Calculations on ZnMgCa2N (space group #123) with DFT-r2SCAN yield a ΔE_f of -0.5 eV/atom.
Calculations on PtNiY2 (space group #11) with DFT-r2SCAN yield a ΔE_f of -0.8 eV/atom.
Calculations on Ba5Si3F (space group #140) with DFT-r2SCAN yield a ΔE_f of -1.1 eV/atom.
With DFT-r2SCAN, we obtain for K2H3PO8Se (space group #7) a ΔE_f of -1.6 eV/atom.
Calculations on Mn2NbGa (space group P4/mmm) with DFT-r2SCAN yield a ΔE_f of -0.1 eV/atom.
Calculations on C7H13NO2S2 (space group #4) with r²SCAN+rVV10 yield a ΔE_f of -0.3 eV/atom.
With DFT-r2SCAN, we obtain for Na2H4Te2O7 (space group P-1) a ΔE_f of -1.3 eV/atom.
Calculations on Co7Y2 (space group #166) with DFT-r2SCAN yield a ΔE_f of -0.1 eV/atom.
Calculations on TeSe3O9 (space group #9) with DFT-r2SCAN yield a ΔE_f of -0.7 eV/atom.
With DFT-r2SCAN, we obtain for FeCo3Ga4 (space group P4/mmm) a ΔE_f of -0.1 eV/atom.
With r²SCAN+rVV10, we obtain for Ba2PmPaAs4 (space group P2/m) a ΔE_f of -1.5 eV/atom.
Calculations on Zn9Au4Ca (space group #140) with DFT-r2SCAN yield a ΔE_f of -0.3 eV/atom.
With r²SCAN+rVV10, we obtain for HfPm2Cs2Te6 (space group #12) a ΔE_f of -1.5 eV/atom.
Calculations on Sc4Ag2ZnAl (space group R-3m) with DFT-r2SCAN yield a ΔE_f of -0.3 eV/atom.
With DFT-r2SCAN, we obtain for Ca2In3Sn4 (space group C2/m) a ΔE_f of -0.3 eV/atom.
With r²SCAN+rVV10, we obtain for SnUSe4 (space group #12) a ΔE_f of -0.9 eV/atom.
With DFT-r2SCAN, we obtain for Al3Cu2Mg9Si7 (space group #174) a ΔE_f of -0.2 eV/atom.
With r²SCAN+rVV10, we obtain for zinc telluride (space group #59) a ΔE_f of -0.4 eV/atom. As measured, ZnTe (zincblende, F-43m) has a formation enthalpy of -120.5 kJ/mol (298 K).
Calculations on HfGa2Al (space group I4/mmm) with DFT-r2SCAN yield a ΔE_f of -0.4 eV/atom.
With DFT-r2SCAN, we obtain for Ta5Ge3 (space group #140) a ΔE_f of -0.4 eV/atom.
With DFT-r2SCAN, we obtain for PdMg3 (space group #62) a ΔE_f of -0.4 eV/atom.
With DFT-r2SCAN, we obtain for AgNi2Y3 (space group #123) a ΔE_f of -0.3 eV/atom.
Calculations on Hf6CoBr15 (space group #229) with r²SCAN+rVV10 yield a ΔE_f of -1.5 eV/atom.
With r²SCAN+U, we obtain for NiCu2F6 (space group #15) a ΔE_f of -1.9 eV/atom.
Calculations on CrZnMg30O32 (space group #123) with r²SCAN+U yield a ΔE_f of -3.0 eV/atom.
With DFT-r2SCAN, we obtain for BiInAu4 (space group #63) a ΔE_f of 0.0 eV/atom.
With r²SCAN+rVV10, we obtain for CsRa2I5 (space group Immm) a ΔE_f of -1.9 eV/atom.
With r²SCAN+rVV10, we obtain for C7H5N3OS (space group #14) a ΔE_f of 0.0 eV/atom.
With r²SCAN+rVV10, we obtain for TaCs2I5Cl (space group #107) a ΔE_f of -1.3 eV/atom.
With r²SCAN+rVV10, we obtain for ScTl2CsI6 (space group #146) a ΔE_f of -1.2 eV/atom.
With DFT-r2SCAN, we obtain for Ag5Zn4Ga (space group P4/mmm) a ΔE_f of 0.0 eV/atom.
With DFT-r2SCAN, we obtain for CrLi3H2O2 (space group #65) a ΔE_f of -1.5 eV/atom.